transition-state theory on optB88-vdW//r2SCAN+rVV10 predicts that pentakis(dimethylamido)tantalum adsorbed on a full inhibitor layer of acetic acid (bound by AcOH → C2H3O2* + ½ H2; 6.7 per nm²), less one molecule per cell, on clean (111) facet of Cu (1.48 nm² cell, gas at 10 Pa) (remark: not checked against measurements; with estimated vibrations) has a common logarithm of the fraction of sites occupied by the intact molecule at equilibrium at 250 °C, disregarding reactions of -6.6.
transition-state theory on rev-vdW-DF2//r2SCAN+rVV10 predicts that (cyclopentadienyl)tris(dimethylamido)hafnium adsorbed on a full inhibitor layer of 2,2,6,6-tetramethyl-3,5-heptanedione (enol) (bound by Hthd → C11H19O2* + ½ H2; 1.9 per nm²) on clean (0001) facet of Ru (1.57 nm² cell, gas at 10 Pa) (remark: not checked against measurements; with estimated vibrations) has a common logarithm of the fraction of sites occupied by the intact molecule at equilibrium at 250 °C, disregarding reactions of -10.3.